When V4AuSiC2 (P-6m2) is calculated with SevenNet-l3i5 (machine-learned potential), the compression modulus is 195 GPa.
When HgZnCd2S4 (Amm2) is calculated with WC, the compression modulus is 71 GPa.
We ran DFT-PBEsol on Hg2GePbP4 (I-4) and found that its compression modulus is 66 GPa.
We ran MACE-MPA-0 (machine-learned potential) on ZrNi6Si6 (P6/mmm) and found that its compression modulus is 182 GPa.
We ran PET-MAD-S 1.6 (machine-learned potential) on Sc8Ta (I4/mmm) and found that its compression modulus is 49 GPa.
We ran DFT-PBEsol on Rb2NbBr2I4 (C2/m) and found that its compression modulus is 12 GPa.
When LaAgGa2 (Cmcm) is calculated with DFT-HSE06, the compression modulus is 67 GPa.
We ran PET-OMat-S (machine-learned potential) on GaAlNP (P3m1) and found that its compression modulus is 99 GPa.
When BiTeS2O (P4/nmm) is calculated with MACE-MPA-0 (machine-learned potential), the compression modulus is 52 GPa.
When Hf3Fe2Cu (P4/mmm) is calculated with SevenNet-0 (machine-learned potential), the compression modulus is 143 GPa.
We ran rVV10 on In8TeS2Se5 (Pm) and found that its compression modulus is 27 GPa.
When Mg4La2PdPt (Amm2) is calculated with DFT-PBEsol, the compression modulus is 62 GPa.
We ran DFT-PBEsol on IrGaGe2 (Cmcm) and found that its compression modulus is 141 GPa.
When PdRh3Ni4As2P2 (I4mm) is calculated with DFT-PBEsol, the compression modulus is 219 GPa.
When MnCo2Ga3 (P4/mmm) is calculated with DFT-PBEsol, the compression modulus is 176 GPa.
When ZrAg2In (P4mm) is calculated with DFT-PBEsol, the compression modulus is 109 GPa.